{"formula": "K2IrSe6", "sg": "R-3", "xc": "r2SCAN+rVV10, from the optical spectrum", "free-carrier plasma frequency ω_p [eV]": 1.48}